Calculated properties

1. WMoSTe3 (Pm), neutral S vacancy (next to 2 Mo and 1 W), 24-atom cell, from the pure elements: SG4 (remark: doubtful: it includes the strain energy of another functional's geometry) formation energy E_f 3.77 eV
2. Cu3Zn (C2/m), neutral Cu vacancy (site 1 of 3), 32-atom cell, Zn-rich: PET-OMAD-S (machine-learned potential) formation energy E_f 0.88 eV
3. Sn5Ge9 (Cm), neutral tin monovacancy (site 2 of 5), Ge-rich case, periodic cell with 42 atoms: HSE (remark: doubtful: it includes the strain energy of another functional's geometry) formation energy E_f 3.08 eV
4. Sc8GeAs5 (I-4), neutral arsenic monovacancy (site 2 of 2), relative to the pure elements, supercell of 28 atoms: GGA-PBEsol formation energy E_f 3.83 eV
5. AuMn4C2As (P-6m2), neutral manganese monovacancy (site 2 of 2), relative to the pure elements, supercell of 32 atoms: r2SCAN+rVV10 formation energy E_f 2.70 eV
6. IrMgRbCl6 (P312), neutral interstitial rubidium, relative to the pure elements, supercell of 27 atoms: GGA-PBEsol formation energy E_f -0.54 eV
7. Sc2CF2, neutral fluorine monovacancy in a sheet, relative to the pure elements, supercell of 35 atoms: GAM (remark: doubtful: it includes the strain energy of another functional's geometry) formation energy E_f 6.14 eV
8. La4BiTe7 (P-4m2), neutral Te vacancy (site 1 of 5), 24-atom cell, from the pure elements: N12 (remark: doubtful: it includes the strain energy of another functional's geometry) formation energy E_f 2.38 eV
9. Cd2HgZnTe4 (Pmm2), neutral Cd-on-Zn antisite, 32-atom cell, from the pure elements: DFT-LDA (remark: doubtful: it includes the strain energy of another functional's geometry) formation energy E_f -0.09 eV
10. Ga3Rh4Cr (R-3m), neutral antisite gallium on the rhodium sublattice (8-fold site), relative to the pure elements, supercell of 32 atoms: r²SCAN formation energy E_f 2.13 eV
11. AlGa4In3As8 (Amm2), neutral indium monovacancy (site 2 of 3), relative to the pure elements, supercell of 32 atoms: PET-OMat-S (machine-learned potential) formation energy E_f 2.85 eV
12. Rh3Ti4 (R-3), neutral carbon interstitial defect, Rh-rich case, periodic cell with 28 atoms: SevenNet-l3i5 (machine-learned potential) formation energy E_f -0.44 eV
13. Co6Fe5Mn (Immm), neutral iron monovacancy (site 2 of 3), relative to the pure elements, supercell of 24 atoms: r2SCAN+rVV10 (remark: doubtful: it includes the strain energy of another functional's geometry) formation energy E_f 3.43 eV
14. Pt3ZrCa2Ge4 (P-4m2), neutral platinum monovacancy (5-fold site), relative to the pure elements, supercell of 30 atoms: r2SCAN+SOC formation energy E_f 1.94 eV
15. Bi3Sb3Se2Te7 (P1), neutral interstitial bismuth, relative to the pure elements, supercell of 30 atoms: rVV10 formation energy E_f 1.56 eV
16. Nb2ZrHfN4 (P-6m2), neutral hafnium monovacancy, relative to the pure elements, supercell of 32 atoms: SevenNet-0 (machine-learned potential) formation energy E_f 2.70 eV
17. Zr4HfSe7Te3 (P3m1), neutral zirconium monovacancy (site 4 of 4), relative to the pure elements, supercell of 45 atoms: HSE06+D3(BJ) (remark: doubtful: it includes the strain energy of another functional's geometry) formation energy E_f 9.08 eV
18. Ba6Mg2In (Fmmm), neutral Ba vacancy (next to 9 Ba, 2 In and 2 Mg), 27-atom cell, from the pure elements: HSE (remark: doubtful: it includes the strain energy of another functional's geometry) formation energy E_f 1.55 eV
19. Mo6NbTi (Amm2), neutral antisite titanium on the niobium sublattice, relative to the pure elements, supercell of 32 atoms: DFT-LDA (remark: doubtful: it includes the strain energy of another functional's geometry) formation energy E_f -0.06 eV
20. Al7GaN7As (Pm), neutral aluminum monovacancy (site 1 of 7), relative to the pure elements, supercell of 32 atoms: r²SCAN formation energy E_f 7.03 eV
21. Ga5In2As2Sb5 (Imm2), neutral gallium monovacancy (site 2 of 3), relative to the pure elements, supercell of 28 atoms: SG4 (remark: doubtful: it includes the strain energy of another functional's geometry) formation energy E_f 2.45 eV
22. Nb4Sr3O12 (Im-3), neutral niobium monovacancy, relative to the pure elements, supercell of 38 atoms: optB88-vdW (remark: doubtful: it includes the strain energy of another functional's geometry) formation energy E_f 7.59 eV
23. VTiHfSe6, neutral selenium monovacancy (next to 2 Ti and 1 V) in a sheet, relative to the pure elements, supercell of 27 atoms: SevenNet-l3i5 (machine-learned potential) formation energy E_f 1.10 eV
24. Pt3PdGe2 (Pmc2_1), neutral platinum monovacancy (site 3 of 3), relative to the pure elements, supercell of 24 atoms: MS0 (remark: doubtful: it includes the strain energy of another functional's geometry) formation energy E_f 0.33 eV
25. NiTiGe (P4/nmm), neutral antisite titanium on the nickel sublattice, relative to the pure elements, supercell of 24 atoms: r2SCAN+rVV10 formation energy E_f 0.77 eV
26. B1 neptunium monosulfide, neutral sulfur monovacancy, S-rich case, periodic cell with 32 atoms: GGA-PBEsol formation energy E_f 5.21 eV
27. LaLuCu2O2Se2 (P4mm), neutral La vacancy, 32-atom cell, from the pure elements: r²SCAN (remark: doubtful) formation energy E_f 8.67 eV
28. Ta3TiMg3N8 (R-3m), neutral tantalum monovacancy, relative to the pure elements, supercell of 30 atoms: OFR2 (remark: doubtful: it includes the strain energy of another functional's geometry) formation energy E_f 8.39 eV
29. Pt14CrMo (P4/mmm), neutral boron interstitial defect, relative to the pure elements, supercell of 32 atoms: r²SCAN formation energy E_f 0.22 eV
30. Sc2GaAl5N8 (Cm), neutral Al vacancy (site 2 of 4), 64-atom cell, from the pure elements: r2SCAN+D3(BJ) formation energy E_f 9.83 eV
31. Ru2MnAs (P4/mmm), neutral hydrogen interstitial defect, relative to the pure elements, supercell of 32 atoms: r2SCAN+rVV10 (remark: doubtful: it includes the strain energy of another functional's geometry) formation energy E_f 0.57 eV
32. HgTl2SiTe4 (I-42m), neutral silicon monovacancy, relative to the pure elements, supercell of 32 atoms: MACE-MPA-0 (machine-learned potential) formation energy E_f 1.78 eV